Simulation summary

intermediate of the gas-phase abstraction RuCl2(CO)3 + H → RuCl(CO)3 + HCl, doublet, with both the old and the new bonds, off the path; PBE0-D3(BJ)//ωB97X-D3(BJ) (remark: not checked against measurements); 298 K enthalpy referenced to the isolated reactants: -175.7 kJ/mol